{"compound": "interstitial H in amorphous In-Ga-Zn oxide (In:Ga:Zn = 3:1:2)", "system": "charge +1, as a hydroxyl whose O is bonded to Ga at 1.86 Å, In at 2.11 Å, with the next O 1.53 Å from H", "method": "r²SCAN", "remark": "a learned potential made the glass; this method's wavenumbers just missed their lab check", "ν_O-H (harmonic) [1/cm]": 2714, "bond length d(O-H) [angstrom]": 1.015, "Bader charge of H [e]": 0.63}
{"compound": "Ga2O3(010) (β phase, bare surface)", "system": "ligand transfer O* + CCl4 → O-CCl3* + Cl*, which hands Cl to a top Ga atom (originally bonded to 3 O), cell area 1.37 nm²", "method": "rev-vdW-DF2//r2SCAN+rVV10", "remark": "not checked against measurements; its electronic state is in doubt; the path was followed in a higher electronic state; the surface is metastable, as it has a lower form", "intrinsic activation energy (relative to the adsorbed reactant) [eV]": 0.39, "energy of the transition state relative to the isolated reactants [eV]": -0.32, "reverse activation energy [eV]": 2.39, "max_(i<j) (Ej − Ei) along the reaction path [eV]": 0.39}
{"compound": "amorphous In-Ga-Zn oxide (In:Ga:Zn = 2:1:1)", "system": "Zn atom (bonded to 4 O; 3.95 Å from the defect) at an O vacancy holding two H (charge 0; as two H on metals; the missing O was bonded to 1 In, 1 Ga and 2 Zn; nearest metals In at 1.9 Å, Ga at 2.0 Å, Zn at 2.1 Å, Zn at 2.2 Å and Zn at 3.6 Å)", "method": "HSE06 on r2SCAN geometries", "remark": "such values missed their lab check; a learned potential made the glass", "zinc-67 quadrupolar coupling C_Q [MHz]": 35.8}
{"compound": "BaTiO3(001) thin-film capacitor (polar tetragonal P4mm phase) with Rh-terminated RhAl(001) electrodes at zero bias (short circuit)", "system": "17 cation layers, BaO-terminated, CsCl-type RhAl strained to match the film, abrupt interfaces, single domain", "method": "r2SCAN+rVV10", "remark": "the same calculation in HSE06 missed its lab check; the electrode is strained by up to 5.7%", "electron barrier height for polarization directed away from the interface [eV]": 0.42, "electron Schottky barrier height with polarization pointing toward the interface [eV]": 0.47, "EF − EV at the interface that the polarisation points away from [eV]": 1.80, "hole injection barrier at the electrode to which the polarization points [eV]": 1.76}
{"compound": "w-Al0.83Sc0.17N:Y with Y at 8.33% of cation sites", "system": "fully relaxed Al36Sc8Y4N48 supercell, one special quasi-random structure", "method": "HSE06", "remark": "this method missed its lab check", "calculated VBM–CBM gap (counting any defect levels) [eV]": 4.71}
{"compound": "H-transfer step from adsorbed CH3CH(CH)NC(CH3)NCH(CH)CH3 to the Co(0001) surface, CH3CH(CH)NC(CH3)NCH(CH)CH3* → CH3CH(C)NC(CH3)NCH(CH)CH3* + H*", "method": "RPBE//rev-vdW-DF2", "remark": "not checked against measurements", "reaction energy with each species adsorbed separately [eV]": -0.13}
{"compound": "single Cr atom on freestanding pristine graphene", "system": "adsorbed state, 72-atom supercell of the sheet", "method": "r2SCAN+rVV10", "adatom-side work function [eV]": 4.05}
{"compound": "adsorbate-free Al (111) facet", "system": "surface Al atom (bonded to 6 Al, and to N of the adsorbate; 0.3 Å above the adsorbate-free surface's top heavy atom) beside intact adsorbed NH3, adsorption density 0.91 nm⁻²", "method": "r2SCAN ΔSCF on r2SCAN+rVV10 geometries", "remark": "its lab check passed, but had no case like this", "Al 2p3/2 XPS peak position on a Fermi-referenced binding-energy scale calibrated with one measured line [eV]": 73.11, "Al 2p3/2 chemical shift referenced to the substrate's own Al 2p3/2 line [eV]": 0.46, "Al 2p3/2 CLS in the initial-state approximation, relative to the substrate peak [eV]": 0.44, "final-state relaxation term in BE(Al 2p3/2) − BE(substrate Al 2p3/2) [eV]": 0.02}
{"compound": "bare, unpassivated NiSi(010) (space group No. 62, Pnma setting, b shortest)", "system": "surface Ni atom (bonded to 4 Si, and to Cl and Hf of the adsorbate; 0.3 Å above the adsorbate-free surface's top heavy atom) beside intact adsorbed HfCl4, adsorption density 0.89 nm⁻²", "method": "RPBE ΔSCF on r2SCAN+rVV10 geometries", "remark": "its lab check passed, but had no case like this; the thin slab distorts; the surface is metastable, as it has a lower form", "Ni 2p3/2 chemical shift referenced to the substrate's own Ni 2p3/2 line [eV]": -0.72}
{"compound": "ZrO2 in the tetragonal P42/nmc structure with La replacing 12.5% of the cations and F replacing 6.25% of the anions", "system": "fully relaxed Zr28La4O60F4 supercell, one special quasi-random structure", "method": "LDA", "remark": "not checked against measurements; the tetragonal cell is distorted, and is tetragonal only on average", "tr(ε∞)/3": 5.33}
{"compound": "the aqueous oxidation of the Si-Si bond of Si(SiH3)2(OH)-SiH3 (a cluster model of silicon) by H2O2", "system": "3 further explicit waters, etchant at 1 mol/L, multistep oxidation", "method": "PBE0-D3(BJ)/SMD//B3LYP-D4", "remark": "this method missed its lab check", "Gibbs free energy of activation ΔG‡ at 25 °C for the greatest climb from the reactants or any previously reached minimum [kJ mol⁻¹]": 89.8, "per-bond log10 TST rate (rate in s⁻¹) for 1 M etchant at T = 25 °C": -2.9}
{"compound": "the reaction SiH4* → SiH3* + H* on Si-terminated C54-TiSi2(111) precovered with 4.4 CH3CH(CH3)O per nm²", "system": "1.36 nm² cell", "method": "rev-vdW-DF2", "remark": "not checked against measurements; the surface itself rearranges; the layer rearranges into a lower form than its reference; an adsorbed state may be short-lived; it may split as it lands; the layer has a lower arrangement that the search missed; the search may have missed a lower arrangement of the layer", "reaction energy with each species adsorbed separately [eV]": 0.03}